Computed values

Formula & Space group & Case & Functional & Remark & Result \\
\hline
InGaZnO4 & P2/m & Si on Ga's site next to a vacancy of In, with its cations ordered, on the In site with 6 O neighbours at a mean 2.19 Å, net spin 1 μB at charge -1 and 0 μB at charge -2 & HISS + one-dimensional multiphonon theory with HSE06 coupling & from an extrapolated curve; near or past the s-wave limit, so it only shows fast capture; such values missed their lab check badly, and real capture can be far faster & direct non-radiative multiphonon capture cross-section for holes at 300 K, defect initially in charge state -2 3.8e-14 cm² \\
HfZrO4 & Pc & Ta on Hf's site next to interstitial H, net spin 1 μB at charge -1 and 0 μB at charge -2, in a metastable form at charge -1 & HISS + one-dimensional multiphonon theory with HSE06 coupling & a lower electronic state was found; such values missed their lab check badly, and real capture can be far faster & direct multiphonon electron capture cross-section at 300 K, charge state -1 1.4e-16 cm² \\
baddeleyite (ZrO2) & - & substitutional carbon on the oxygen site, on O bonded to 3 Zr at 2.09 Å on average, magnetization 2 μB per cell at charge +2 and 1 μB per cell at charge +1, not the lowest-energy form at charge +2 & HSE06 + one-dimensional multiphonon theory & one charge is never the lowest (negative U); other routes probably dominate; such values missed their lab check badly, and real capture can be far faster & direct multiphonon electron capture cross-section at 300 K, charge state +2 2.9e-20 cm²; direct multiphonon electron capture cross-section at 150 K, charge state +2 8e-21 cm²; direct multiphonon electron capture cross-section at 450 K, charge state +2 1.6e-19 cm²; nonradiative electron capture coefficient at 300 K, direct multiphonon emission, for a center initially in charge state +2 1.9e-13 cm³/s; activation energy of the electron capture cross-section near 300 K, charge state +2 0.09 eV \\
2H-AlN & - & substitutional gold on the aluminum site, total spin moment of 1 μB in the -1 charge state and 0 μB in the -2 charge state & r²SCAN + one-dimensional multiphonon theory with HSE06 coupling & the carrier changes its orbital on the way; from an extrapolated curve; other routes probably dominate; such values missed their lab check badly, and real capture can be far faster & direct non-radiative multiphonon capture cross-section for holes at 300 K, defect initially in charge state -2 2.4e-19 cm² \\